First-principles data

adsorbate-free Mo (110) facet, surface Mo atom (bonded to 10 Mo, and to Cl of the adsorbate; level with the adsorbate-free surface's top heavy atom; one of 7 alike) beside reacted SiCl4 (split into ClSi (on Mo) and 3 × Cl (on Mo)), surface concentration Γ = 0.89 nm⁻²
functional: r²SCAN+rVV10
remark: other products may be lower
Mo-Mo bond length (min): 2.57 Å
Mo-Mo bond length (max): 3.17 Å
Mo(surface)-Cl(adsorbate) bond distance: 2.57 Å